First-principles data

r²SCAN gives cubic CuRhNiFe [F-43m, No. 216] a net magnetic moment μ of 1.11 Bohr magnetons per atom.